Calculated properties

Ir(PF$_{3}$)$_{4}$(ads) on Ir(111)
functional: rev-vdW-DF2
remark: this method missed its lab check; some starts fell apart, so it may be short-lived
E$_{f}$ (vs. Ir(s), HF(g), PH$_{3}$(g), H$_{2}$(g)): -8.85 eV

model 2 of the a-SiO$_{2}$/a-InGaZnO$_{4}$ interface with a nearby O vacancy and added N, depth in a-InGaZnO$_{4}$ = 1.2 Å, relative to interface 1
functional: HSE06 hybrid DFT
remark: one site in one model
total spin moment in charge state +1: 0.00 μ_B
d$_{min}$ of the N atom (bond to O, q = +1): 1.5 angstrom
IAO partial charge on N (charge state +1): -0.90 e

amorphous HfO$_{2}$ with 6.7 OH/nm², reaction O-H* + WF6 → O-WF5* + HF, surface cell area 1.19 nm², p = 10 Pa
functional: transition-state theory on r²SCAN+rVV10
remark: this method missed its lab check on sticking probabilities; a higher saddle may lie on the way; a lower path may exist; includes a rearrangement of the surface; one patch of a glass that a learned potential made
lg(r$_{net}$ / s⁻¹) per site, competing pathways excluded, T = 150 °C: -0.6
lg(r$_{net}$ / s⁻¹) per site, competing pathways excluded, T = 250 °C: 2.0
lg(r$_{net}$ / s⁻¹) per site, competing pathways excluded, T = 350 °C: 3.6
lg(r$_{net}$ / s⁻¹) per site, competing pathways excluded, T = 450 °C: 4.0

the gas-phase reaction Rh(iPr-amd)(CO)2 → Rh(iPr-amd)(CO) + CO, iPr-amd: N,N'-diisopropylacetamidinato
functional: a collision-limit estimate on PBE0-D3(BJ)
remark: not checked against measurements
upper-limit estimate of log10(k$_{∞}$ / s⁻¹) at T = 200 °C: -7.0
upper-limit estimate of log10(k$_{∞}$ / s⁻¹) at T = 300 °C: -2.6
upper-limit estimate of log10(k$_{∞}$ / s⁻¹) at T = 400 °C: 0.5

N on O's site in amorphous In-Ga-Zn oxide (In:Ga:Zn = 5:1:6), at an O site originally bonded to Zn at 2.02 Å, Zn at 2.03 Å, In at 2.17 Å, In at 2.19 Å
functional: HSE06 (relaxed in HSE06)
remark: a learned potential made the glass; not checked against measurements, and a related check on crystals missed; one site in one model
effective correlation energy U: 0.06 eV

hexagonal Ti$_{5}$Si$_{3}$ [P6$_{3}$/mcm, no. 193], O interstitial migration
functional: r2SCAN meta-GGA
remark: not checked against measurements
migration barrier for 3D diffusion without ZPE correction: 4.80 eV
zero-point-corrected energy barrier to three-dimensional migration: 4.79 eV

Ru(C6H6)(chd) adsorbed on Ru(0001) precovered with 3.8 NH per nm², 1.59 nm² cell, chd: 1,3-cyclohexadiene
functional: rev-vdW-DF2
remark: this method missed its lab check on clean surfaces
adsorption energy, with more negative values meaning stronger binding: -1.14 eV
shift in adsorption energy vs. the clean surface (positive if weaker): 0.62 eV

SiCl$_{2}$F$_{2}$* dissociation into SiClF$_{2}$* and Cl* on the Si-terminated C49-TiSi$_{2}$(021) surface (a < c < b)
functional: optB88-vdW//rev-vdW-DF2
remark: not checked against measurements
ΔE of reaction with adsorbates at infinite separation: -1.05 eV